Calculated properties

Calculations on LiFeF6 [R-3] (+5.4% shear strain between [0001] and [11-20]) with PBEsol+SOC yield a highest spin magnetic moment among all atomic sites of 2.255 μB and a maximum on-site orbital magnetic moment (absolute value) of 0.008 μB.
Calculations on CuSiO3 [Pmma] (-0.5% biaxial strain in the (001) plane) with r2SCAN+rVV10 (remark: not the ground state) yield a highest spin magnetic moment among all atomic sites of 0.695 μB.
With HSE06, we obtain for Cd<sub>2</sub>MnS<sub>3</sub> [P6<sub>3</sub>mc, hexagonal] (on the lattice of Cd2ZnS3) a highest spin magnetic moment among all atomic sites of 4.493 μB.
With PBEsol+SOC, we obtain for RbCeS<sub>2</sub> [R-3m, rhombohedral] a highest spin magnetic moment among all atomic sites of 0.867 μB and a maximum on-site orbital magnetic moment (absolute value) of 0.696 μB.